First-principles data

When GaNi2Hf2 (P4/mbm) is calculated with r2SCAN, the imaginary part of the interband dielectric function at 0.5 eV is 46, the imaginary part of the interband dielectric function at 0.75 eV is 39, the imaginary part of the interband dielectric function at 1 eV is 31, the imaginary part of the interband dielectric function at 1.25 eV is 33, the imaginary part of the interband dielectric function at 1.5 eV is 32 and the imaginary part of the interband dielectric function at 2 eV is 19.

When Pt2Rh9Fe (P4/mmm) is calculated with r2SCAN, the plasma energy ħω_p is 5.65 eV, the Fermi velocity v_F (rms) is 3.72 ×10⁵ m/s, the bulk resistivity × electron mean free path is 6.34 ×10⁻¹⁶ Ω m², the lowest Drude plasma frequency is 5.03 eV, the highest plasma frequency ω_p in any direction is 5.94 eV and the best-axis ρλ is 5.83 ×10⁻¹⁶ Ω m².

We ran r2SCAN on Sn2Rh4Sc (R-3m) and found that its unscreened Drude plasma energy is 3.42 eV, its smallest eigenvalue of the unscreened plasma frequency tensor is 2.89 eV, its lowest plasmon energy is 14.02 eV, its −ε′/ε″ (633 nm) is 0.05, its absorptance averaged over the solar spectrum in the opaque limit is 46 % and its luminous transmittance of a 10 nm thick film is 30 %.

We ran r2SCAN on iridium-193 Mössbauer spectra of Ir5Cr (Cmmm) and found that its average isomer shift relative to Ir metal is 0.42 mm/s.